At the GGA-PBEsol level, NaScF4 [R-3m] (ε = +2.4% along [0001], all other strain components zero) (remark: doubtful) shows a m_h* (harmonic average over directions) of 2.774 m0.
According to GGA-PBEsol, ordered ZnGe0.5Si0.5N2 [Pc] ((010) in-plane biaxial strain of -3%) has a m_h* (harmonic average over directions) of 1.070 m0 and an average of the two in-plane principal stresses (tension taken as positive) of -12.75 GPa.
According to PBE+D2, In3P2As [Imm2] (remark: doubtful: the gap is so narrow that the bands may be inverted) has a m_h* (harmonic average over directions) of 0.064 m0.
At the GGA-PBE level, Zr2MgO5 [Cmcm] ((001) in-plane biaxial strain of -1.5%) (remark: doubtful) shows a m_h* (harmonic average over directions) of 1.553 m0.